r2SCAN gives an H on metal at an O vacancy holding one H (charge -1; with two electrons trapped on metals) in amorphous 3:1:1 indium-gallium-zinc oxide (remark: such values missed their lab check, which had only other elements; a learned potential made the glass; most sites may ionize in a larger cell; some sites aren't minima in HSE06; some sites include a lasting rearrangement of the glass; most sites are probably less stable than at charge +1) a mean magnitude of the ²H quadrupolar coupling constant C_Q over 30 sites of 0.060 MHz, a ²H nuclear quadrupole coupling constant C_Q (absolute value, minimum over 30 sites) of 0.021 MHz, an upper end of the range of ²H C_Q magnitudes at 30 sites of 0.100 MHz, a 1σ scatter of absolute ²H C_Q values over 30 sites of 0.019 MHz, a mean magnitude of the nuclear quadrupole coupling constant C_Q of ²H over the 5 sites bonded to 2 In of 0.046 MHz and a mean magnitude of the nuclear quadrupole coupling constant C_Q of ²H over the 3 sites bonded to 1 In and 1 Ga of 0.070 MHz. HSE06 on r²SCAN geometries predicts that an H on metal at interstitial H (charge -1) in a-In-Zn-O (cation ratio In:Zn = 1:5) (remark: such values missed their lab check, which had only other elements; a learned potential made the glass; some sites aren't minima in HSE06; some sites include a lasting rearrangement of the glass; most sites probably have a lower form) has a mean magnitude of the nuclear quadrupole coupling constant C_Q of ²H over the 6 sites bonded to 3 Zn of 0.057 MHz. r2SCAN predicts that an H on metal at an O vacancy holding one H (charge -1; with two electrons trapped on metals) in a-Ga-Zn-O (cation ratio Ga:Zn = 5:1) (remark: such values missed their lab check, which had only other elements; a learned potential made the glass; some sites include a lasting rearrangement of the glass) has a mean magnitude of the nuclear quadrupole coupling constant C_Q of ²H over the 8 sites bonded to 1 Ga and 1 Zn of 0.065 MHz. HSE06 on r²SCAN geometries gives an H on metal at an O vacancy holding one H (charge -1; with two electrons trapped on metals) in amorphous In-Ga-Zn oxide (In:Ga:Zn = 2:1:2) (remark: such values missed their lab check, which had only other elements; a learned potential made the glass; most sites may ionize in a larger cell; some sites aren't minima in HSE06; some sites include a lasting rearrangement of the glass; most sites are probably less stable than at charge +1) a mean magnitude of the nuclear quadrupole coupling constant C_Q of ²H over the 5 sites bonded to 2 In and 1 Zn of 0.047 MHz and a mean magnitude of the nuclear quadrupole coupling constant C_Q of ²H over the 3 sites bonded to 2 Zn of 0.065 MHz. r2SCAN gives a hydroxyl's H at interstitial H (charge -1; with two electrons trapped on metals) in non-crystalline InGaZnO4 formed by cooling at 3 kelvin per picosecond (remark: such values missed their lab check, which had only other elements; a learned potential made the glass; some sites may ionize in a larger cell; some sites aren't minima in HSE06; most sites include a lasting rearrangement of the glass; most sites are probably less stable than at charge +1) a ²H quadrupole coupling e²qQ/h (C_Q), average magnitude over the 4 sites with the H-bearing O bonded to 1 In and 1 Zn of 0.276 MHz. LAK on r²SCAN geometries gives an H on metal at an O vacancy holding two H (charge 0) in amorphous 5:1:6 indium-gallium-zinc oxide (remark: such values missed their lab check, which had only other elements; a learned potential made the glass; some sites include a lasting rearrangement of the glass) a mean magnitude of the ²H quadrupolar coupling constant C_Q over 12 sites of 0.060 MHz, a ²H nuclear quadrupole coupling constant C_Q (absolute value, minimum over 12 sites) of 0.038 MHz, an upper end of the range of ²H C_Q magnitudes at 12 sites of 0.087 MHz and a 1σ scatter of absolute ²H C_Q values over 12 sites of 0.018 MHz.